formula & space group & theory & elastic shear modulus [GPa] & Young modulus [GPa] & Poisson's ratio σ & density ρ [g/cc] & hydrostatic bulk modulus [GPa] & A$_U$ \\
\hline
LaZrTaIr$_2$ & I$\bar{4}$m2, #119 & r2SCAN meta-GGA & 47.1 & 128 & 0.36 & 12.1 & 148 & 0.46 \\